ωB97M-V//ωB97X-D3(BJ) predicts that the gas-phase dissociation Al(MeCp)Me⁺ → AlMe + MeCp⁺ (remark: not checked against measurements; a ground state's spin is unsure) has a dissociation energy at 0 K of 5.03 eV.
ωB97M-V//ωB97X-D3(BJ) gives the gas-phase dissociation HfF4(AsH3)⁺ (in loosely held pieces) → HfF3(AsH3) + F⁺ (remark: not checked against measurements) a dissociation energy at 0 K of 14.83 eV.
ωB97M-V//ωB97X-D3(BJ) gives the gas-phase dissociation ZnMe(Me-amd)⁺ → Zn(Me-amd)⁺ + CH3 (Me-amd: N,N'-dimethylacetamidinato) (remark: not checked against measurements) a dissociation energy at 0 K of 2.40 eV.
ωB97M-V//ωB97X-D3(BJ) gives the gas-phase dissociation tfac⁺ (rearranged) → CH3C(O)CHCCF3⁺ (as loosely held pieces) + O (parent molecule: the neutral radical of the trifluoroacetylacetonato ligand) (remark: not checked against measurements) a dissociation energy at 0 K of 4.18 eV.
ωB97M-V//ωB97X-D3(BJ) gives the gas-phase dissociation TiF4(NMe3)⁻ → TiF3(NMe3) + F⁻ (remark: not checked against measurements) a dissociation energy at 0 K of 3.20 eV.
ωB97M-V//ωB97X-D3(BJ) gives the gas-phase dissociation SiCl2(OH2)⁻ (in loosely held pieces) → SiCl(OH2)⁻ (as loosely held pieces) + Cl (remark: not checked against measurements) a dissociation energy at 0 K of 4.53 eV.
ωB97M-V//ωB97X-D3(BJ) predicts that the gas-phase dissociation PhPO3H2⁻ → Ph + PO(OH)2⁻ (parent molecule: phenylphosphonic acid) (remark: not checked against measurements; the ion is at best metastable) has a dissociation energy at 0 K of 1.87 eV.
ωB97M-V//ωB97X-D3(BJ) predicts that the gas-phase dissociation TiCl2(OtBu)⁻ → TiCl2 + OtBu⁻ (remark: not checked against measurements) has a dissociation energy at 0 K of 4.18 eV.
ωB97M-V//ωB97X-D3(BJ) gives the gas-phase dissociation TiMe4⁺ (rearranged) → TiMe3 + CH3⁺ (remark: not checked against measurements) a dissociation energy at 0 K of 5.30 eV.
ωB97M-V//ωB97X-D3(BJ) predicts that the gas-phase dissociation AsOI⁻ → AsI + O⁻ (remark: not checked against measurements) has a dissociation energy at 0 K of 5.44 eV.
ωB97M-V//ωB97X-D3(BJ) predicts that the gas-phase reaction Ni(OH)⁻ → Ni⁻ + OH (remark: not checked against measurements; the double hybrid and the other functionals disagree; a ground state's spin is unsure) has a dissociation energy at 0 K of 3.36 eV.
ωB97M-V//ωB97X-D3(BJ) predicts that the gas-phase dissociation SeH(SMe)⁻ → Se(SMe)⁻ + H (remark: not checked against measurements) has a dissociation energy at 0 K of 1.58 eV.